First-principles data

tetragonal MoGaAl (I41/amd) | HSE06 hybrid DFT | density: 7.16 g/cm³ | energy above competing phases: 5 meV/atom
triclinic Re2Se3S (P-1) | HSE06 hybrid DFT | formation energy: -0.56 eV per atom
trigonal Rb2Au (P-3m1) | r2SCAN+rVV10 | density: 3.64 g/cm³ | energy above competing phases: 79 meV/atom | cohesive energy: 1.93 eV/atom | states at Fermi level: 0.63 per eV per atom
monoclinic MnIn22SiAs8Se24 (Cm) | r2SCAN+rVV10 | density: 5.24 g/cm³ | energy above competing phases: 35 meV/atom | cohesive energy: 3.34 eV/atom
cubic Li5Al3Se6I2 (I-43m) | r2SCAN+rVV10 | net magnetic moment: 0.00 μB per atom
triclinic Na2Mo3Te4 (P-1), (110) surface | r2SCAN+rVV10 | surface energy: 0.48 J/m²
CsCuHfSe3 (Cmcm), (130) surface | r2SCAN meta-GGA | surface energy: 0.34 J/m²
orthorhombic Sr7PbCu24O32 (Pmmm) | r2SCAN+U | density: 5.56 g/cm³ | energy above competing phases: 33 meV/atom